compound  system  functional  remark  result
polar o-phase (Pca21) HfO2 (001) film with 6 layers of metal ions and vacuum on both sides  polar axis c, 1×2 cell, with 2 × (OH⁻ added on the positive face and H⁺ added on the negative face), doped with 1 N for O and 1 F for O per 52 Å² cell, dopants in the outermost cation layer at the polarization's positive face  r²SCAN on r²SCAN+rVV10 geometries  the same calculation in r2SCAN+rVV10 missed its lab check; includes a lasting rearrangement of the host  seg. energy w.r.t. film centre (negative = favourable) -1.616 eV per N
clean wurtzite ZnO(10-10) slab  ordered monolayer of the carboxylic acid C8H8O2 (R-COOH → RCOO* + H*, R = benzyl, H* on a surface anion), molecules packed at 2.39 per nm², 2 to a cell  rev-vdW-DF2  this kind of calculation missed its lab check; such changes were mostly too negative  work function change upon coating (vacuum level shift, no band bending) -1.14 eV
wurtzite AlN  hafnium–hafnium defect pair (HfAl–HfAl), charge +1, spin 1/2, about Cs symmetry, nucleus: Al with 4 N at 1.88 to 1.89 Å, 3.19 Å from the atom with the most spin, mean of 2 alike  HSE06  the isotropic part lacks core polarization  ²⁷Al Fermi contact coupling A_iso 13.9 MHz; ²⁷Al dipolar hyperfine coupling b (A∥ = a_iso + 2b) 0.81 MHz
LaF3(0001) surface  ligand transfer F* + Ga(NMe2)3 → NMe2* + GaF(NMe2)2, which hands NMe2 to a top La atom (originally bonded to 9 F), 1.33 nm² supercell  r²SCAN+rVV10  -  ΔZPE of activation from the adsorbed state -0.07 eV; zero-point vibrational energy correction to the TS energy, with separated reactants as the zero of energy -0.02 eV; zero-point energy correction to the pre-reaction adsorption energy 0.05 eV; zero-point energy correction to the reaction energy, from separated reactants to separated products -0.02 eV